TiCl4 adsorbed on bare Mo(110) (coverage 0.89 per nm², intact) was studied in r2SCAN+rVV10 (remark: this method missed its lab check; partly dissociated, with a bond stretched by over 18%; at best metastable, as a reacted form is lower in r2SCAN+rVV10), where its adsorption energy (negative if bound) equals -3.96 eV.

Within r2SCAN+rVV10, the reaction hexyne → C6H10* (in which the surface's Si-Si bond parts; hexyne = 3-hexyne) on Si(100)-(2×1) with H-Si-Si-H surface dimers (one H per dimer atom) (1.18 nm² cell) (remark: this method missed its lab check on barriers) is found to have an activation barrier (from the adsorbed state) of 1.76 eV and a transition-state energy (relative to the separated reactants) of 1.40 eV.

An O atom (bonded to 1 Ga and 2 Zn at 1.83 to 1.94 Å) in a-InGaZnO (In:Ga:Zn = 1:1:2) (defect-free, quenched sample 4) was studied in r²SCAN (remark: such values missed their lab check; a learned potential made the glass), where its quadrupole coupling C_Q of ¹⁷O equals 4.91 MHz and its field-gradient asymmetry η equals 0.58.

The reaction [C6H5N]H* + Hf(OtBu)4 → [C6H5N]Hf(OtBu)3* + tBuOH (Hf(OtBu)4 = tetrakis(tert-butoxo)hafnium) at a full inhibitor layer of aniline (bound by aniline + OH* → C6H6N* + H2O; 4.2 per nm²) on a-HfO2 (6.7 OH/nm²) (1.19 nm² cell) was studied in optB88-vdW//r2SCAN+rVV10 (remark: not checked against measurements; from a constrained structure, not a true saddle; one patch of a glass that a learned potential made; the products lie above the transition state), where its transition-state energy (relative to the separated reactants) equals 1.54 eV.

Ce replacing Si (Ce_Si) in β-Si3N4 (in the growth that favours it most, with chemical potentials relative to the elements of -3.08 eV for Ce and -1.6 eV for Si) was studied in r2SCAN with HSE06 band edges (remark: not converged with the cell's size; an unsure finite-size correction; not checked against measurements), where its formation energy with Fermi level at valence band top (charge -4) equals 25.79 eV.

Within RPBE-D3//r2SCAN+rVV10, AlCl3 on the unhydroxylated, clean rutile GeO2(110) slab (coverage 0.93 per nm², intact) (remark: not checked against measurements; depends on the slab's thickness) is found to have an adsorption energy (against half a free Al2Cl6 molecule) of -1.43 eV.

polar orthorhombic (Pca21) ZrO2 with Mg on 3.12% of the cation sites and compensating vacancies on 1.56% of the O sites ((001) film at -3% biaxial strain, one quasi-random Zr31MgO63 cell, uniform polarization reversal with the polar and spacer layers swapping roles) was studied in r2SCAN+rVV10, where its volume per cation site (at the transition state) equals 32.52 Å³ and its calculated band gap (at the transition state) equals 4.16 eV.

The removal of one surface atom as NiF2(g) on initially bare NiAl(110), after adsorbing 17.3 F per nm² (0.92 nm² cell) was studied in r2SCAN+rVV10 (remark: not checked against measurements; a rebuilt layer, which a real surface needn't reach; an upper bound), where its removal energy (at the easiest site found, with any ligands taken from the surface) equals 6.11 eV.

Within HSE06 on r2SCAN+rVV10 geometries, polar orthorhombic (Pca21) Hf0.5Zr0.5O2 with Y on 6.25% of the cation sites and compensating vacancies on 1.56% of the O sites ((001) film at 0% biaxial strain, one quasi-random Hf15Zr15Y2O63 cell, uniform polarization reversal with oxygen crossing the cation planes, through Pbcm) (remark: not checked against measurements) is found to have a switching barrier of 179.3 meV per formula unit.

B at the coincidence interface of Ru(0001) with Al-terminated α-Al2O3(0001) (substituting for Ru 2.6 Å from the interface plane, one solute atom per 0.76 nm², matched at 3:1 surface cells, rotated by 30°, Al2O3 strained by -1.6% and -1.6%) was studied in r²SCAN (remark: not checked against measurements; an idealized interface, with no sites tried inside the Al2O3; the cell's two interfaces act on each other across the thin layer; a lower structure may exist), where its segregation energy from an interstitial site in bulk Ru (negative if bound) equals 0.79 eV.

One H2 molecule in a-SiO2 after densification (at one cell's bottleneck, in a ring of 8 Si and 8 O atoms, centred 1.92 Å from the nearest atom of the undisturbed glass, closest contact H to O 2.18 Å) was studied in r2SCAN+rVV10 (remark: not checked against measurements; the glass is a bond-switching model), where its barrier to permeation (highest point of the easiest path through the glass, relative to the free gas) equals 0.64 eV, its barrier to diffusion (highest point of the easiest path through the glass, relative to the lowest site) equals 0.77 eV and its zero-point correction to the barrier to permeation equals 0.14 eV.

An added F atom (bonded to 1 Si at 1.60 Å; 0.1 Å into the amorphous SiO2 from the interface) at a Si dangling bond (backed by three Si) with added F (charge 0; 0.6 Å into the Si from the interface) in a stack of nitrided SiO2 film on the Si(001) substrate was studied in PBEsol ΔSCF on HSE06 geometries (remark: atoms' shifts narrowly missed their lab check; one small model of the interface), where its core-level F 1s binding energy (from the valence band maximum of Si, calibrated to one measured line) equals 685.37 eV.

An O atom (bonded to 2 Ga and 1 Zn; 2.87 Å from the defect) at an O vacancy holding one H (charge -1; as H on metal; the missing O was bonded to 2 In and 1 Ga; nearest metals Ga at 1.6 Å, In at 2.3 Å, Ga at 3.3 Å, In at 3.6 Å and In at 3.7 Å) in a-InGaZnO4 (low density, 4.75 g/cc) was studied in LAK on r2SCAN geometries (remark: such values missed their lab check; a learned potential made the glass; metals trap two of the electrons, and in HSE06 such forms are almost never as stable as charge +1), where its quadrupole coupling C_Q of ¹⁷O equals 4.80 MHz.

gaseous TaS (name: tantalum monosulfide) was studied in B2GP-PLYP-D3(BJ)//ωB97X-D3(BJ) (remark: not checked against measurements; includes a large, rough spin-orbit shift; a ground state's spin is unsure; spin-contaminated), where its vertical electron affinity equals 0.88 eV.

Within HISS, N occupying the oxygen site in a-In2O3 (at an O site originally bonded to In at 2.17 Å, In at 2.18 Å, In at 2.29 Å, In at 2.37 Å) (remark: a learned potential made the glass; not checked against measurements, and a related check on crystals missed; a single hole may be bound too weakly; one site in one model) is found to have an effective correlation energy U of 0.44 eV.

A Si vacancy (V_Si) in Si2N2O (Cmc21) (charge -4, atom: N with 2 Si at 1.59 Å, 1.6 Å from the defect) was studied in r2SCAN ΔSCF (remark: such values missed their lab check), where its core-level N 1s binding-energy shift (relative to the perfect crystal) equals -5.61 eV, its initial-state part of the N 1s shift (relative to the perfect crystal) equals -5.46 eV and its final-state (screening) part of the N 1s shift (relative to the perfect crystal) equals -0.15 eV.

Within ωB97M-V//PBE0-D3(BJ), the gas-phase reaction MoO2(tBu-amd)2 + H2 → MoO2H(tBu-amd) + HtBu-amd (tBu-amd: N,N'-di-tert-butylacetamidinato) (remark: not checked against measurements) is found to have an activation enthalpy at 298 K (one step, from separated reactants) of 154.7 kJ/mol, a Gibbs energy of activation at 298 K and 1 bar (one step, from separated reactants) of 194 kJ/mol, a Gibbs energy of activation at 500 K and 1 bar (one step, from separated reactants) of 221 kJ/mol and a Gibbs energy of activation at 700 K and 1 bar (one step, from separated reactants) of 248 kJ/mol.

the reaction in which aqueous H2O2 retains its O–O bond while splitting the Ti–N bond of a Ti(OH)3-NHTi(OH)3 cluster mimicking an oxidized titanium nitride surface (3 further explicit waters, etchant at 1 mol/L, a path on which the metal first binds the new group) was studied in ωB97M-V/SMD//B3LYP-D4 (remark: this method missed its lab check; includes the metal's uptake of water; the metal may hold too few waters; forms with a further bridge, which can be much lower, were left out), where its Gibbs energy of the reactant complex relative to the separated reactants (25 °C) equals -7.9 kJ/mol, its Gibbs energy of the first transition state relative to the separated reactants (Ti-O forms, 25 °C) equals 1.3 kJ/mol, its Gibbs energy of the first intermediate relative to the separated reactants (with the bond whole and a new group other than water on the metal, 25 °C) equals -15.9 kJ/mol, its Gibbs energy of the second transition state relative to the separated reactants (H transfer, 25 °C) equals 13.1 kJ/mol, its Gibbs energy of the second intermediate relative to the separated reactants (with the bond whole and a new group other than water on the metal, 25 °C) equals -11.7 kJ/mol and its Gibbs energy of the third intermediate relative to the separated reactants (with the bond whole and a new group other than water on the metal, 25 °C) equals -64.9 kJ/mol.

Within HSE06-D3(BJ) on r2SCAN+rVV10 geometries, a parallel bilayer of HfS2 on GaS in AbbA CaB stacking (sites lettered from the bottom, anions in capitals, strained to a common lattice) (remark: not checked against measurements) is found to have an electrostatic potential step (vacuum above minus below) of 34.2 mV.

Within BEEF-vdW on rev-vdW-DF2 geometries, an ordered monolayer of the thiol C8H18S (R-SH → RS* + H*, R = octyl, H* on a surface anion) on pristine (111) face of Cu2O (3.23 molecules per nm², 1 per cell) (remark: not checked against measurements; a non-stoichiometric surface may be more stable; includes a rearrangement of the surface) is found to have a reaction energy per molecule (from the uncoated surface and the gas, negative if favourable) of -2.04 eV.

tetragonal (P42/nmc) HfO2 with Sr on 6.25% of the cation sites and compensating vacancies on 3.12% of the O sites (clamped to the polar phase's (111) plane at +2% biaxial strain, in its own lowest orientation, one quasi-random Hf30Sr2O62 cell) was studied in GGA-PBEsol (remark: the same calculation in r2SCAN+rVV10 missed its lab check; the tetragonal cell is distorted, and is tetragonal only on average), where its mean static permittivity (at fixed strain) equals 29.5, its static permittivity normal to the film (at fixed strain, with its fourfold axis at about 55° to the film's normal) equals 24.2, its lowest principal static permittivity (at fixed strain) equals 23.3, its middle principal static permittivity (at fixed strain) equals 29.8 and its highest principal static permittivity (at fixed strain) equals 35.4.

Within r2SCAN+rVV10, a full inhibitor layer of dichlorodimethylsilane (bound by SiMe2Cl2 → SiC2H5Cl2* + ½ H2) on bare Ru(0001) (1.57 nm² cell, 2.5 molecules per nm²) (remark: a denser layer of further products may form; a molecule has in effect broken) is found to have a work function of 3.64 eV.

polar orthorhombic (Pca21) HfO2 with Al on 6.25% of the cation sites and Ta on 6.25% of the cation sites (stress-free, one quasi-random Hf28Al2Ta2O64 cell, uniform polarization reversal through the tetragonal structure) was studied in GGA-PBEsol (remark: not checked against measurements; the tetragonal structure is distorted), where its switching barrier equals 54.4 meV per formula unit, its energy of the reversed state relative to the start, with the dopants left in place equals 2.6 meV per formula unit and its spontaneous polarization (half the charge switched along c) equals 49.9 μC/cm².

The reaction O-H* + MoO2Cl2 → O-MoOCl2(OH)* on a-TiO2 (4.1 OH/nm²) (1.46 nm² cell, gas at 10 Pa) was studied in transition-state theory on HSE06-D3(BJ)//r2SCAN+rVV10 (remark: r2SCAN+rVV10 missed its lab check on sticking probabilities; a lower path may exist; one patch of a glass that a learned potential made; the product can fall back, so it assumes a further step that takes 1 s; with estimated vibrations), where its log10 of the net rate per site in s⁻¹, ignoring competing reactions (150 °C) equals -1.6, its log10 of the net rate per site in s⁻¹, ignoring competing reactions (250 °C) equals -1.6, its log10 of the net rate per site in s⁻¹, ignoring competing reactions (350 °C) equals -3.5 and its log10 of the net rate per site in s⁻¹, ignoring competing reactions (450 °C) equals -5.0.

gaseous Ru(OMe)⁻ (quintet, anion of: methoxoruthenium) was studied in ωB97X-D3(BJ) (remark: a ground state's spin is unsure), where its Hirshfeld charge on the Ru atom equals -0.49 e, its Hirshfeld charge on the methoxo ligand equals -0.51 e, its Hirshfeld spin population on the Ru atom equals 3.79 and its Hirshfeld spin population on the methoxo ligand equals 0.21.

Within PBEsol at r2SCAN's lattice, a Ti–C defect pair (Ti_Si–C_i) in 4H-SiC (4H polytype, charge -2, Cs symmetry) is found to have a bond length C-C (at the defect) of 1.455 Å.

Within r2SCAN ΔSCF on r2SCAN+rVV10 geometries, a surface Ru atom (bonded to 6 Al and 4 Ru, and to I of the adsorbate; 0.1 Å above the adsorbate-free surface's top heavy atom; one of 6 alike) beside intact adsorbed HfI4 on bare, unpassivated (110) RuAl (coverage 1.00 per nm²) (remark: its lab check passed, but had no case like this; partly dissociated, with a bond stretched by over 18%) is found to have a core-level Ru 3d5/2 binding-energy shift (relative to the substrate's own line) of -0.11 eV, an initial-state part of the Ru 3d5/2 shift (relative to the substrate's own line) of 0.01 eV and a final-state (screening) part of the Ru 3d5/2 shift (relative to the substrate's own line) of -0.12 eV.

the reaction Ir(EtCp)(chd)* → Ir(cyclo[C(CHCH3)CHCHCHCH])(chd)* + H* on Ir(111) precovered with 5.0 O per nm² (1.61 nm² cell, chd: 1,3-cyclohexadiene) was studied in rev-vdW-DF2, where its C-H distance in the transition state (breaking bond) equals 1.50 Å, its magnitude of the transition state's imaginary frequency (rigid slab) equals 811 cm-1, its net Bader charge on the adsorbate in the transition state equals 0.41 e and its zero-point correction to the forward barrier equals -0.17 eV.

An O vacancy (V_O) in HfSiO4 (I41/amd) (charge -1, spin 1/2, about Cs symmetry, nucleus: O with 1 Si at 1.63 Å and 2 Hf at 2.11 to 2.22 Å, 2.22 Å from the atom with the most spin) was studied in HSE (remark: this charge is never the stable one), where its isotropic ¹⁷O hyperfine coupling a equals -10.9 MHz, its axial ¹⁷O hyperfine coupling b (A∥ = a + 2b) equals -2.41 MHz, its quadrupole coupling eQVzz/h of ¹⁷O equals -3.41 MHz, its field-gradient asymmetry η equals 0.58, its net spin on the atom (in its Voronoi cell) equals 0.061 electrons and its net s spin on the atom (in its PAW sphere) equals 0.001 electrons.

the reaction cyclo[CCCHCHCH]* → CHCHCHCC* on Mo/N-terminated β-Mo2N(001) was studied in rev-vdW-DF2 (remark: not checked against measurements), where its reaction energy (each species adsorbed separately) equals 0.00 eV.

The reaction O-H* + Ru(EtCp)2 → O-Ru(EtCp)* + EtCpH (Ru(EtCp)2 = bis(ethylcyclopentadienyl)ruthenium) at a full inhibitor layer of butanethiol (bound by BuSH + OH* → C4H9S* + H2O; 3.1 per nm²), less one molecule per cell, on amorphous Ta2O5 with 4.7 OH per nm² (1.27 nm² cell, gas at 10 Pa) was studied in transition-state theory on ωB97M-V//r2SCAN+rVV10 (remark: not checked against measurements; no saddle was found; one patch of a glass that a learned potential made; the products lie above the transition state; the slab has a lower form; with estimated vibrations), where its log10 of the net rate per site in s⁻¹, ignoring competing reactions (150 °C) equals -11.3, its log10 of the net rate per site in s⁻¹, ignoring competing reactions (250 °C) equals -5.9 and its log10 of the net rate per site in s⁻¹, ignoring competing reactions (350 °C) equals -4.1.

an unsupported (-101) nanosheet comprising 8 cationic layers of m-ZrO2 (P21/c) (with 3 HF taken up on each face per 35 Å² cell) was studied in PBEsol on r2SCAN+rVV10 geometries (remark: not checked against measurements), where its surface energy (mean of both faces, relative to the crystal and free HF at 0 K) equals -0.98 J/m², its energy relative to the bulk monoclinic (P21/c) phase and free HF at 0 K equals -269.9 meV per cation and its energy change from the bare film (per HF taken up, negative if favorable) equals -1.707 eV.